1. monoclinic In$_{3}$AsSeS in C2, no. 5: PET-MAD-S 1.6 (machine-learned potential) maximum zone-centre vibrational frequency of the computational cell 179.6 cm⁻¹